Calculated properties

near-interface C_O defect in a-Al2O3/In2O3(001) (bixbyite), 6.2 Å past interface 1 into the bixbyite In2O3 / TASK (remark: one site in one model; a nearby site is lower; a lower state of another sort isn't counted; includes a wider rearrangement of the stack; an unsure charge correction; the same calculation in HSE06 missed its lab check) / E(+4/+2) − E_V in bixbyite In2O3: 1.76 eV